Computed values

Task: estimate the DFT-PBE result for hafnium zirconium selenide (HfZrSe4) (space group P2_1/m) (uniaxial strain ∥ [100]: -1%).
Answer: mean electron mass 0.35 electron masses